Calculated properties

At the DFT (r2SCAN) level, BaHSCl in P63mc shows a density ρ of 3.238 g cm⁻³, a mean nearest-neighbour (NN) spacing of 2.242 Å, a lattice parameter a of 5.222 Å, a c of 8.940 Å and a ⟨d⟩ from the Ba site to its 6 NNs of 3.204 Å.

At the DFT (r2SCAN) level, CsRb2AgF4 in Imm2, #44 shows a density ρ of 4.630 g cm⁻³, a mean nearest-neighbour (NN) spacing of 2.524 Å, a lattice parameter a of 3.812 Å, a lattice constant b of 6.752 Å, a c of 13.60 Å and an average distance d_avg from Cs to the 6 nearest atoms of 2.903 Å.

According to DFT (r2SCAN), V3Ge2Sn in P3m1, #156 (remark: doubtful) has a density ρ of 5.820 g cm⁻³, a mean nearest-neighbour (NN) spacing of 2.569 Å, a lattice parameter a of 4.020 Å, a c of 16.99 Å and a ⟨d⟩ from the V site to its 4 NNs of 2.570 Å.

According to hybrid DFT (HSE06), GaAlTe3 in Cc, #9 has a density ρ of 4.904 g cm⁻³, a mean nearest-neighbour (NN) spacing of 2.594 Å, a lattice parameter a of 12.81 Å, a lattice constant b of 7.345 Å, a c of 8.014 Å and an interaxial angle β in the conventional cell of 120.6 °.

At the DFT-PBEsol level, VCrNi10 in C2/m shows a density ρ of 9.054 g cm⁻³, a mean nearest-neighbour (NN) spacing of 2.434 Å, a lattice parameter a of 6.960 Å, a lattice constant b of 7.001 Å, a c of 5.477 Å and an interaxial angle β in the conventional cell of 108.5 °.

At the DFT (r2SCAN) level, TiPdPt in P6_3/mmc, #194 shows a density ρ of 12.58 g cm⁻³, a mean nearest-neighbour (NN) spacing of 2.609 Å, a lattice parameter a of 4.445 Å, a c of 5.390 Å and a ⟨d⟩ from the Pd site to its 14 NNs of 2.869 Å.

At the DFT (r2SCAN) level, LaAuGaAl2 in Imm2, #44 shows a density ρ of 7.370 g cm⁻³, a mean nearest-neighbour (NN) spacing of 2.679 Å, a lattice parameter a of 4.354 Å, a lattice constant b of 4.406 Å, a c of 10.80 Å and a ⟨d⟩ from the Au site to its 5 NNs of 2.559 Å.

According to DFT (r2SCAN), Ti4AlGeN2 in P-6m2 has a density ρ of 5.141 g cm⁻³, a mean nearest-neighbour (NN) spacing of 2.252 Å, a lattice parameter a of 2.993 Å, a c of 13.29 Å and a ⟨d⟩ from the Al site to its 12 NNs of 2.909 Å.

According to DFT (r2SCAN), 2H-AuAlO2 has a density ρ of 9.549 g cm⁻³, a mean nearest-neighbour (NN) spacing of 1.969 Å, a lattice parameter a of 2.899 Å, a c of 12.23 Å and an average distance d_avg from Au to the 2 nearest atoms of 2.115 Å.

According to DFT (r2SCAN), La2Se3 in C2/m, #12 has a density ρ of 4.897 g cm⁻³, a mean nearest-neighbour (NN) spacing of 2.990 Å, a lattice parameter a of 7.606 Å, a lattice constant b of 13.14 Å, a c of 7.412 Å and an interaxial angle β in the conventional cell of 109.5 °. As measured, La2Se3 (cubic, I-43d) has a density of 6.15 g/cm³ (theoretical density).

At the DFT (r2SCAN) level, PdCuZn4 in C2/m, #12 shows a density ρ of 8.860 g cm⁻³, a mean nearest-neighbour (NN) spacing of 2.642 Å, a lattice parameter a of 4.560 Å, a lattice constant b of 8.100 Å, a c of 4.562 Å and an interaxial angle β in the conventional cell of 106.3 °.

According to DFT-PBEsol, SbB3As4 in P-4m2 has a density ρ of 5.558 g cm⁻³, a mean nearest-neighbour (NN) spacing of 2.172 Å, a lattice parameter a of 3.293 Å, a c of 12.51 Å and a ⟨d⟩ from the Sb site to its 4 NNs of 3.093 Å.

According to hybrid DFT (HSE06), Zn2TiGeO6 in R3, #146 has a density ρ of 5.871 g cm⁻³, a mean nearest-neighbour (NN) spacing of 1.893 Å, a lattice parameter a of 5.043 Å, a c of 13.38 Å, an average distance d_avg from Ti to the 3 nearest atoms of 1.882 Å and an average distance d_avg from Ge to the 3 nearest atoms of 1.852 Å.

According to DFT (r2SCAN), RhIn2 in Fm-3m, #225 has a density ρ of 8.747 g cm⁻³, a mean nearest-neighbour (NN) spacing of 2.737 Å, a lattice parameter a of 6.321 Å and a ⟨d⟩ from the Rh site to its 8 NNs of 2.737 Å.

According to DFT (r2SCAN), Mg2Y2Cu2AsP3 in Cm, #8 has a density ρ of 4.489 g cm⁻³, a mean nearest-neighbour (NN) spacing of 2.533 Å, a lattice parameter a of 15.19 Å, a lattice constant b of 4.064 Å, a c of 7.045 Å and an interaxial angle β in the conventional cell of 117.5 °.

According to DFT (r2SCAN), FePdPt2 in P4/mmm has a density ρ of 15.72 g cm⁻³, a mean nearest-neighbour (NN) spacing of 2.740 Å, an average distance d_avg from Pt to the 12 nearest atoms of 2.743 Å and an average distance d_avg from Pd to the 12 nearest atoms of 2.743 Å.

According to DFT (r2SCAN), TiIn3N4 in Pm, #6 has a density ρ of 6.205 g cm⁻³, a mean nearest-neighbour (NN) spacing of 2.048 Å, a lattice parameter a of 5.646 Å, a lattice constant b of 3.474 Å, a c of 6.117 Å and an interaxial angle β in the conventional cell of 90.28 °.

According to hybrid DFT (HSE06), SbGa3Se4Te2 in Cm has a density ρ of 4.921 g cm⁻³, a mean nearest-neighbour (NN) spacing of 2.460 Å, a lattice parameter a of 13.53 Å, a lattice constant b of 3.986 Å, a c of 13.20 Å and an interaxial angle β in the conventional cell of 121.2 °.

According to DFT (r2SCAN), MgAl2Se4 in P-42m, #111 has a density ρ of 3.696 g cm⁻³, a mean nearest-neighbour (NN) spacing of 2.434 Å, a lattice parameter a of 5.464 Å, a c of 5.932 Å and a ⟨d⟩ from the Al site to its 4 NNs of 2.412 Å.

At the DFT (r2SCAN) level, CaRh3InGe in P-6m2, #187 shows a density ρ of 8.001 g cm⁻³, a mean nearest-neighbour (NN) spacing of 2.650 Å, a lattice parameter a of 5.781 Å, a c of 3.845 Å and a ⟨d⟩ from the In site to its 6 NNs of 2.603 Å.

According to DFT (r2SCAN), TiIr2In in P4/mmm, #123 has a density ρ of 14.39 g cm⁻³, a mean nearest-neighbour (NN) spacing of 2.759 Å, a lattice parameter a of 4.200 Å, a c of 3.578 Å and a ⟨d⟩ from the Ti site to its 12 NNs of 2.829 Å.

At the DFT (r2SCAN) level, Y2Ti2SiGe in Imma, #74 shows a density ρ of 4.982 g cm⁻³, a mean nearest-neighbour (NN) spacing of 2.797 Å, a lattice parameter a of 5.725 Å, a lattice constant b of 5.726 Å, a c of 15.22 Å and an average distance d_avg from Ge to the 9 nearest atoms of 2.888 Å.

According to DFT (r2SCAN), In in R-3m has a density ρ of 5.827 g cm⁻³, a mean nearest-neighbour (NN) spacing of 2.900 Å, a lattice parameter a of 8.010 Å, a c of 21.20 Å and an average distance from the In site to the atoms in its nearest-neighbour shell of 3.020 Å. In experiments on In (face-centred tetragonal, I4/mmm), the density is 7.3 g/cm³ (293 K).

At the DFT (r2SCAN) level, MgHg4S3Te2 in R3m, #160 shows a density ρ of 6.681 g cm⁻³, a mean nearest-neighbour (NN) spacing of 2.625 Å, a lattice parameter a of 4.353 Å, a c of 53.52 Å and a ⟨d⟩ from the Hg site to its 4 NNs of 2.656 Å.